{"formula": "Li₂SbBr₄", "sg": "I4/mmm", "xc": "r2SCAN+rVV10", "volumetric mass density [g/cm^3]": 4.10, "ΔE vs. competing phases [meV per atom]": 162, "atomisation energy per atom [eV atom⁻¹]": 2.79, "electronic density of states at the Fermi level N(EF) [per eV per atom]": 0.13}
{"formula": "RbAuSe", "sg": "Cmcm", "xc": "r2SCAN+rVV10", "formation energy [eV atom⁻¹]": -0.82}
{"formula": "K₂Zr(BO₃)₂", "sg": "R-3m", "xc": "r2SCAN meta-GGA", "ε∞": 3.04, "lowest optical phonon frequency [cm^-1]": 79, "top of the phonon spectrum at Γ with the LO–TO correction applied [cm^-1]": 1397, "refractive index for light polarised along the slowest principal axis": 1.80, "maximum principal value of the zirconium Born effective charge tensor [e]": 5.61}
{"formula": "RbPb₂SbTe", "sg": "R3m", "xc": "r2SCAN+rVV10", "volumetric mass density [g/cm^3]": 6.66, "ΔE vs. competing phases [meV per atom]": 17, "atomisation energy per atom [eV atom⁻¹]": 2.93}